At the vdW-DF2 level, C4 Ta2 W1 Zr1 (I-4m2) shows an average DOS within approximately ±0.4 eV of the Fermi level of 0.374 states/eV per atom.

At the DFT-HSE06 level, Mg2 Pd8 Zn1 (P4/mmm) shows an average DOS within approximately ±0.4 eV of the Fermi level of 0.532 states/eV per atom.

According to HSE06+D3, Al1 Ga3 S1 Te3 (Cm) has a computed bandgap energy of 1.5 eV.

At the vdW-DF-cx level, Bi2 Cd8 Cs1 P4 Rb1 (C2/m) shows an average DOS within approximately ±0.4 eV of the Fermi level of 0.129 states/eV per atom.

According to MS-B86bl, In_Sc in N4 Sc1 Zr4 (I4/m) (1 in 4) has an average DOS within approximately ±0.4 eV of the Fermi level of 0.382 states/eV per atom.

At the PBEsol+DMFT level, Cl6 Li1 Rb2 Ti1 (P-3m1) shows a largest lasting magnetic moment of any d shell in the paramagnetic regime of 0.993 μ_B and a highest instantaneous on-site magnetic moment of the d electrons of 1.391 μ_B.

According to DFT-r2SCAN, the (110) surface of Pd8Si2S (C2/m) (3.8 Å film) has an average DOS within approximately ±0.2 eV of the Fermi level of 0.475 states/eV per atom.

At the DFT-r2SCAN level, the Mn1 Ni2 Zn1(110) surface (Fm-3m) (8.0 Å film) shows an average DOS within approximately ±0.2 eV of the Fermi level of 0.561 states/eV per atom and a largest single-site spin moment (m_max) of 4.038 μ_B.

At the DFT-PBEsol level, Fe1 Ga1 Mn1 Ni5 (Amm2) shows a cell volume per atom of 11 Å3/atom.

According to DFT (LDA), neutral Va_Sc (next to 3 Ga and 4 Pd) in Ga3 Pd1 Sc4 (Pmm2) (32-atom cell, from the pure elements) (remark: doubtful: it includes the strain energy of another functional's geometry) has a formation energy E_f of 3.5 eV.

At the DFT-PBEsol level, Re substituting for Sn in LiNbO3-type ZnSnO3 (1 in 8) shows a substitutional energy of 1.9 eV.

At the PBEsol+SOC level, the (100) surface of HoRh2B2C (I4/mmm) (3.7 Å film) (remark: not the ground state) shows a largest single-site spin moment (m_max) of 3.462 μ_B and a maximum absolute site-resolved orbital moment m_orb of 3.821 μ_B.

At the r2SCAN+D3(BJ)-ATM level, Hf_Bi (site 1 of 3) in Bi3 In1 Se6 (Cm) (1 in 9) shows a largest single-site spin moment (m_max) of 0.106 μ_B.

According to DFT-HSE06, In3 Zr5 (P63/mcm) has an average DOS within approximately ±0.4 eV of the Fermi level of 0.772 states/eV per atom.

At the DFT-r2SCAN level, Ta_Cu (site 1 of 2) in famatinite Cu3SbS4 (I-42m) (1 in 12) shows a unit-cell parameter a of 5.508 Å, a unit-cell edge length c of 10.62 Å, a doped-site bond distance d_avg, averaged over the 4 nearest neighbours of 2.287 Å and a change in average atomic volume of 3.999 %.

At the OFR2 level, a neutral Al vacancy (next to 4 Al, 2 Ir and 6 Pt) in IrPt2Al3 (I4/mmm) (24-atom cell, from the pure elements) (remark: doubtful: it includes the strain energy of another functional's geometry) shows a formation energy E_f of 1.6 eV.